HfO2 (space group Pca21), Ta on Hf's site next to interstitial H, charge -3, spin 1/2, about C1 symmetry, nucleus: Ta with 1 H at 1.79 Å and 6 O at 2.11 to 2.35 Å, part of the defect and with the most spin by PBEsol on HSE06 geometries (remark: transition-metal guests' couplings missed their lab check; the electron may be partly the host's own; the orbital term is left out, and may be large; the isotropic part lacks core polarization) -> dipolar hyperfine coupling constant of ¹⁸¹Ta (T in A∥ = a$_{iso}$ + 2T) 47.0 MHz
hafnium zirconate (space group Pc, No. 7), complex formed by substitutional Mg on the Hf site and substitutional Ta on the Hf site, polar orthorhombic phase, Hf and Zr in alternate (001) planes, charge 0, spin 1/2, about C1 symmetry, nucleus: Ta with 7 O at 1.87 to 2.26 Å, part of the defect, 3.76 Å from the atom with the most spin by DFT-HSE06 (remark: transition-metal guests' couplings missed their lab check; the isotropic part lacks core polarization; in a test radical the isotropic part was over 25% off the all-electron value) -> dipolar hyperfine coupling constant of ¹⁸¹Ta (T in A∥ = a$_{iso}$ + 2T) -0.26 MHz
monoclinic zirconium(IV) oxide (space group P2$_{1}$/c, No. 14), complex formed by substitutional Ta on the Zr site and the H interstitial, charge +1, spin 1/2, about C1 symmetry, nucleus: Ta with 7 O at 2.06 to 2.20 Å and 1 H at 2.36 Å, part of the defect and with the most spin by r2SCAN on HSE06 geometries (remark: transition-metal guests' couplings missed their lab check; this charge is never the stable one; the orbital term is left out, and may be large; the isotropic part lacks core polarization; in a test radical the isotropic part was over 25% off the all-electron value) -> dipolar hyperfine coupling constant of ¹⁸¹Ta (T in A∥ = a$_{iso}$ + 2T) -51.6 MHz